PET-OMat-S (machine-learned potential) predicts that Ti8FeCo3In4 (P1) has a formation energy of -0.27 eV per atom. PET-OMat-S (machine-learned potential) gives V2RuSi2 (P4/mbm) a formation energy of -0.45 eV per atom. PET-OMAD-S (machine-learned potential) gives ullmannite-type IrSbS a formation energy of -0.54 eV per atom. HSE06 hybrid DFT gives Y2Se2Te (Immm) a formation energy of -2.01 eV per atom. DFT (PBEsol) gives MgTaPt2 (P4/mmm) a formation energy of -0.75 eV per atom. DFT (PBEsol) gives Hf4O2N3 (Cm) a formation energy of -2.34 eV per atom. DFT (PBEsol) gives ordered Cs0.5K0.5InF3 (R3) a formation energy of -2.47 eV per atom. optB88-vdW predicts that Sr2Ag3ZnAl4 (P-4m2) has a formation energy of -0.31 eV per atom. DFT (PBEsol) predicts that SrBeAsH (P3m1) has a formation energy of -0.77 eV per atom. MACE-MPA-0 (machine-learned potential) predicts that In4Sn4BiSb3 (P3m1) has a formation energy of 0.01 eV per atom. r2SCAN+SOC gives Ca3LaAl8 (R3m) a formation energy of -0.41 eV per atom. BEEF-vdW predicts that BaZn3Ga (I4mm) (remark: doubtful: it includes the strain energy of another functional's geometry) has a formation energy of -0.28 eV per atom. DFT-LDA predicts that Ti5ZnGa2 (I4/mmm) (remark: doubtful: it includes the strain energy of another functional's geometry) has a formation energy of -0.33 eV per atom. rev-vdW-DF2 gives Al2Si2P3Br3 (P31m) a formation energy of -0.46 eV per atom. PET-OMat-S (machine-learned potential) predicts that ordered BaMnAl0.5In2.5 (I4/mmm) (remark: not the ground state) has a formation energy of -0.17 eV per atom. r2SCAN meta-GGA predicts that ordered AcLa2O4I0.5Br0.5 (I4/mmm) has a formation energy of -3.55 eV per atom. DFT (PBEsol) gives Ba2TiO4 (P21/c) a formation energy of -3.09 eV per atom. Experimentally, it has a formation enthalpy of -2243 kJ/mol (298 K). N12 gives Zr3MoZn2 (Cmmm) a formation energy of -0.20 eV per atom. SevenNet-l3i5 (machine-learned potential) predicts that Ta2RuCo5 (Cmmm) has a formation energy of -0.24 eV per atom. r2SCAN meta-GGA gives ordered GaP0.4As0.4Sb0.2 (Cm) a formation energy of -0.41 eV per atom. HSE06 hybrid DFT gives Ag3PTe4 (Pmn21) a formation energy of -0.07 eV per atom. DFT (PBEsol) gives Sc3CuO6 (P-1) a formation energy of -2.82 eV per atom. r2SCAN+D4 gives Ga2Te3Se2 (C2/m) a formation energy of -0.35 eV per atom. WC gives Zr4Pd3PtGe4 (Pm) (remark: doubtful: it includes the strain energy of another functional's geometry) a formation energy of -0.98 eV per atom.